With r2SCAN, we obtain for a neutral Ni vacancy in Ta2Rh5Ni (space group #55) (supercell size: 32 atoms) a DOS within ~0.4 eV of E_F of 0.635 states/eV per atom.

With PBEsol, we obtain for a neutral Fe vacancy in Sr3Fe2O4Cl2 (space group I4/mmm) (33-atom cell) a DOS within ~0.4 eV of E_F of 0.307 states/eV per atom, a spin polarization near the Fermi level of -79.59 %, a total spin moment per cell of 15.39 μ_B and a highest spin moment of any atom of 2.940 μ_B.

With LDA, we obtain for ScTe (space group P63/mmc) a DOS within ~0.4 eV of E_F of 0.574 states/eV per atom.

With vdW-DF3-opt2, we obtain for Ca3Pt4Ga4 (space group #121) a DOS within ~0.4 eV of E_F of 0.338 states/eV per atom.

Calculations on Ta on the Zr site (next to 2 C and 4 N) in Hf3Zr3CN3 (space group #1) (1 out of 9) with PBEsol (remark: doubtful: the cells may differ in a second way, such as a distortion that only some of them made, so their differences needn't come from the stated change) yield a DOS within ~0.4 eV of E_F of 0.605 states/eV per atom.

With OFR2, we obtain for Ge3Bi2S6 (space group #160) a DOS within ~0.4 eV of E_F of 0.186 states/eV per atom.

Calculations on a neutral Ge vacancy (next to 5 Ge, 2 Mo and 3 Ti) in TiMo2Ge6 (space group #21) (supercell size: 36 atoms) with optB88-vdW yield a DOS within ~0.4 eV of E_F of 0.435 states/eV per atom.

Calculations on Zr3SiO (space group #63) with PBEsol yield a DOS within ~0.4 eV of E_F of 0.449 states/eV per atom, a Hill-averaged shear modulus G_H of 89.19 GPa, an E_VRH of 227.3 GPa and a ν (Hill average) of 0.274.

Calculations on Ti2CoCu (space group #99) with PBEsol yield a DOS within ~0.4 eV of E_F of 1.073 states/eV per atom, a spin polarization near the Fermi level of -14.49 % and a highest spin moment of any atom of 0.670 μ_B.

With HSEsol, we obtain for BaSn2Ge (space group #121) a DOS within ~0.4 eV of E_F of 0.390 states/eV per atom.

Calculations on Zr substituting for Nb (site 6 of 6) in Nb14PtSn (space group Cmmm) (3.57% Zr) with r2SCAN+rVV10 yield a DOS within ~0.4 eV of E_F of 0.965 states/eV per atom.

Calculations on SrLiAgAlSe4 (space group #5) with PBEsol yield a DOS within ~0.4 eV of E_F of 0.332 states/eV per atom and a mixing enthalpy with respect to I222 SrAg2AlSe4 and I222 SrLi2AlSe4 of -18.21 meV per atom.

Calculations on Pd2AgZn (space group #225) with r2SCAN+rVV10 yield a DOS within ~0.4 eV of E_F of 0.216 states/eV per atom.

With PBEsol, we obtain for C11b Cr2Al a DOS within ~0.4 eV of E_F of 0.776 states/eV per atom.

With PBEsol, we obtain for a neutral Mo antisite on the Nb site in Nb2V5Mo5 (space group #12) (supercell size: 36 atoms) a DOS within ~0.4 eV of E_F of 0.882 states/eV per atom.

Calculations on Au substituting for Al in L12 TiAl3 (space group Pm-3m) (1 in 24) with optB88-vdW yield a DOS within ~0.4 eV of E_F of 0.508 states/eV per atom.

Calculations on a neutral Al antisite on the Rh site (14-fold site) in YRh4Ga2Al (space group #166) (supercell size: 32 atoms) with r2SCAN+SOC yield a DOS within ~0.4 eV of E_F of 0.392 states/eV per atom.

Calculations on Ti4Ru2NiAl9 (space group #99) with PBEsol yield a DOS within ~0.4 eV of E_F of 0.686 states/eV per atom.

Calculations on P substituting for C in Cs2MnFeC6N6 (space group I4/mmm) (1 in 12) with PBEsol yield a DOS within ~0.4 eV of E_F of 0.218 states/eV per atom, a spin polarization near the Fermi level of -55.15 %, a total spin moment per cell of 1 μ_B and a highest spin moment of any atom of 0.712 μ_B.

With HSE06+D3(BJ), we obtain for a neutral S antisite on the Se site (site 5 of 7) in Hf2Ti2SSe7 (space group #156) (supercell size: 36 atoms) a DOS within ~0.4 eV of E_F of 0.060 states/eV per atom.

With mBEEF, we obtain for vanadium on the Cr site in Cr4AgZnS8 (space group #216) (12.5% V-doped) a DOS within ~0.4 eV of E_F of 0.255 states/eV per atom, a spin polarization near the Fermi level of 71.28 %, a total spin moment per cell of 21.04 μ_B and a highest spin moment of any atom of 3.033 μ_B.

Calculations on LiSr3Ru2O9 (space group #147) with vdW-DF2 yield a DOS within ~0.4 eV of E_F of 0.605 states/eV per atom.

With r2SCAN, we obtain for NbNiSi (space group Pnma) a DOS within ~0.4 eV of E_F of 0.584 states/eV per atom.

Calculations on a neutral Zr vacancy (site 3 of 4) in Zr7C2N5 (space group #12) (supercell size: 42 atoms) with HSE06 yield a DOS within ~0.4 eV of E_F of 0.186 states/eV per atom.

With r2SCAN, we obtain for In substituting for Zn (6-fold site) in SrZn5 (space group P6/mmm) (1 in 30) a DOS within ~0.4 eV of E_F of 0.348 states/eV per atom.

Calculations on a neutral Mo interstitial in W2MoReS8 (space group Imm2) (24-atom cell) with r2SCAN (remark: doubtful: the cells may differ in a second way, such as a distortion that only some of them made, so their differences needn't come from the stated change) yield a DOS within ~0.4 eV of E_F of 0.301 states/eV per atom.

Calculations on Zr3PtNiAuZn3 (space group #143) with HSE06 yield a DOS within ~0.4 eV of E_F of 0.477 states/eV per atom.

Calculations on a neutral Al vacancy (site 2 of 2) in Y9Al3N2 (space group #164) (supercell size: 28 atoms) with r2SCAN+SOC yield a DOS within ~0.4 eV of E_F of 0.760 states/eV per atom.

Calculations on a neutral Ba vacancy in Ba4Sr5Ir (space group I4/mmm) (30-atom cell) with PBEsol yield a DOS within ~0.4 eV of E_F of 1.165 states/eV per atom.

Calculations on Zr on the Cu site in distrontium cuprate (Sr2CuO3) (space group #71) (1 out of 5) with r2SCAN+SOC yield a DOS within ~0.4 eV of E_F of 0.245 states/eV per atom.

With TM, we obtain for Ge on the Ga site (site 3 of 3) in ScRh6Ga5 (space group #12) (1 out of 15) a DOS within ~0.4 eV of E_F of 0.428 states/eV per atom.

Calculations on Zn on the Co site (next to 4 Co and 8 Ni) in Co3Ni4 (space group #139) (6.67% Zn-doped) with r2SCAN+rVV10 yield a DOS within ~0.4 eV of E_F of 0.944 states/eV per atom, a spin polarization near the Fermi level of -70.00 %, a total spin moment per cell of 39.84 μ_B and a highest spin moment of any atom of 1.992 μ_B.